First-principles data

GaAlAs2 (P-4m2) containing 1.4×10²¹ Cd atoms/cm³ in place of 12.5% of the Al atoms, ordered alloy, periodic dopants in charge state q = 0, undoped lattice parameters from r2SCAN, w/o SOC | LAK on r2SCAN geometries (remark: the same calculation in HSE06 missed its lab check) | optical band gap widening: 0.096 eV
R3m InGaZnO4 with W substituted for 4% of the In atoms (4.9×10²⁰ cm⁻³), Ga and Zn in different layers, q = 0 dopant with periodic images, r2SCAN lattice of the undoped host, site point group 3m, no SOC | TASK on r2SCAN geometries (remark: the same calculation in HSE06 missed its lab check; dopant states pin the Fermi level, so the carrier count is an estimate) | Moss–Burstein shift from rigid-band filling of the pure host to the same electron concentration: 0.358 eV | optical effective mass of the undoped host in the rigid-band approximation at the same electron concentration: 0.318 m_e | bare plasma frequency ω_p of the pristine host under rigid-band n-type doping to the same carrier density: 0.813 eV
In2O3 (Ia-3) with Nb on 1.56% of the In sites (4.8×10²⁰ cm⁻³), periodic array of neutral dopants, site beside 6 O, at the undoped r2SCAN lattice, site symmetry 2, no spin-orbit coupling | TASK on r2SCAN geometries (remark: the same calculation in HSE06 missed its lab check) | Moss–Burstein shift from rigid-band filling of the pure host to the same electron concentration: 1.128 eV | optical effective mass of the undoped host in the rigid-band approximation at the same electron concentration: 0.397 m_e | bare plasma frequency ω_p of the pristine host under rigid-band n-type doping to the same carrier density: 1.82 eV
lithium-doped CdTe (F-43m) with a dopant concentration of 9.0×10²⁰ atoms/cm³ (6.25% of the cadmium replaced), ordered neutral dopants, r2SCAN+rVV10 lattice parameters of the pristine host, spin-orbit coupling neglected | HSE06 on r2SCAN geometries (remark: this method missed its lab check) | band-filling shift of the absorption edge for as many holes in the rigid bands of the dopant-free host: 0.392 eV | conductivity effective mass of the undoped host with the same number of holes in the rigid-band model: 0.616 m_e | unscreened ħω_p (undoped host, rigid bands, same hole concentration): 1.42 eV